First-principles data

Crystal & Space group & Case & Theory & Electron affinity (EA) [eV] \\
\hline
O1 Po1 Sr2 (001) & P4/nmm & 9.5 Å film & HISS & 1.79 \\